Calculated properties

Task: estimate the hybrid DFT (HSE06) result for HfGeO$_{4}$ in Cmmm.
Answer: theoretical band gap 3.42 eV

Task: estimate the DFT (PBEsol) result for SnHgCuNaSe$_{4}$ in I$\bar{4}$ (biaxially strained by +2.4% in the (110) plane).
Answer: lowest ω$_{opt}$(Γ) (< 0 if imaginary) 32.85 1/cm

Q: What does vdW-DF give for Tl$_{3}$Pd$_{2}$ in P$\bar{3}$m1 (biaxially strained by -2.4% in the (10$\bar{1}$0) plane)?
A: The density of electronic states g(E) within roughly 0.2 eV on either side of the Fermi level is 0.359 states/eV per atom, the E$_{strain}$ is 5.137 meV/atom and the mean in-plane normal stress in the tension-positive convention is -1.407 GPa.

Task: estimate the DFT (r2SCAN) result for SnPbBi$_{2}$O$_{6}$ in R$\bar{3}$.
Answer: V/N 16.4 Å³/atom

Q: What does optB88-vdW give for FeCo2Pt6Ni3 in C2/m (remark: doubtful: it includes the strain energy of another functional's geometry)?
A: The E$_{mix}$ (ref. FePt$_{2}$Ni and CoPt$_{2}$Ni, both P4/mmm) is 3.464 meV/atom.

Task: estimate the DFT (r2SCAN) result for RbCs$_{3}$TeHI in I4mm.
Answer: formation energy per atom -1.12 eV atom⁻¹

Q: What does DD-RSH-CAM give for Zn$_{4}$CaS$_{4}$Se in R3m?
A: The theoretical smallest direct gap is 3.196 eV.

Q: What does DFT (r2SCAN) give for Zn$_{4}$BeSe$_{2}$Te$_{3}$ in Cm (under an applied pressure of 1 GPa)?
A: The theoretical band gap is 1.75 eV.

Task: estimate the DFT (LDA) result for Ca$_{2}$Sr$_{2}$Sb$_{2}$S in I4/mmm (remark: without LO-TO splitting).
Answer: top zone-centre optical mode 431 1/cm

Q: What does DFT (PBEsol) give for Cu$_{4}$PtSr in P$\bar{6}$m2?
A: The C$_{33}$ is 221.0 GPa, the C$_{44}$ is 52.51 GPa, the ħω_p (directional average) is 4.279 eV, the intraband plasma energy for polarisation parallel to the basal plane is 4.184 eV, the Drude plasma energy ħω_p along the c axis is 4.463 eV and the ⟨ρλ⟩ (orientational average) is 19.14 10⁻¹⁶ Ω m².

Q: What does LAK give for AgPdPtSb in F$\bar{4}$3m?
A: The density of electronic states g(E) within roughly 0.2 eV on either side of the Fermi level is 0.428 states/eV per atom and the average Fermi velocity is 7.219 10⁵ m/s.

Task: estimate the RPA@r²SCAN result for InZrSc in I4mm (remark: doubtful: it includes the strain energy of another functional's geometry).
Answer: formation energy per atom -0.32 eV atom⁻¹

Task: estimate the PET-OMat-S (machine-learned potential) result for Ni$_{2}$Ce$_{3}$O$_{6}$ in I4/mmm.
Answer: compression modulus 137 GPa

Task: estimate the HISS result for SnMgNa$_{2}$Se$_{4}$ in I$\bar{4}$ (under an applied pressure of 1.5 GPa).
Answer: theoretical smallest direct gap 3.017 eV

Task: estimate the r²SCAN+D3(BJ) result for Lu2In2Se5S in Cm.
Answer: formation energy per atom -1.39 eV atom⁻¹

Q: What does SOGGA give for ordered Sn$_{0.25}$Ge$_{0.25}$Si$_{0.5}$O$_{2}$ in P2/m?
A: The theoretical smallest direct gap is 2.482 eV.

Task: estimate the rVV10 result for GaCuSTe in P$\bar{3}$m1.
Answer: formation energy per atom -0.16 eV atom⁻¹

Q: What does DFT (PBEsol) give for SnPb$_{2}$Se$_{3}$ in P$\bar{3}$m1?
A: The C$_{44}$ is 49.10 GPa, the Poisson's ratio (Voigt–Reuss–Hill average) is 0.259, the polycrystalline longitudinal sound velocity is 3.521 km s⁻¹, the polycrystalline shear wave velocity is 2.007 km s⁻¹ and the Θ$_{D}$ (elastic) is 219.4 K.

Q: What does vdW-DF3-opt1 give for Ti5S4 in I4/m?
A: The formation energy per atom is -1.47 eV atom⁻¹.

Task: estimate the DFT (PBEsol) result for HfMoSn2S8 in C2/m (-0.75% biaxial strain in the (010) plane).
Answer: lowest ω$_{opt}$(Γ) (< 0 if imaginary) -57.01 1/cm

Q: What does MS2 give for Ag$_{2}$CaAs$_{2}$ in P$\bar{3}$m1?
A: The density of electronic states g(E) within roughly 0.2 eV on either side of the Fermi level is 0.528 states/eV per atom.

Q: What does r²SCAN+D3(BJ) give for InBi$_{3}$S$_{6}$ in R3m?
A: The electron band mass is 0.24 m_e.

Task: estimate the r²SCAN+D3(BJ) result for TeSe$_{3}$O$_{8}$ in Ama2.
Answer: V/N 15.0 Å³/atom

Task: estimate the r²SCAN+D3(BJ)-ATM result for CsNaLiF3 in I4mm.
Answer: V/N 15.1 Å³/atom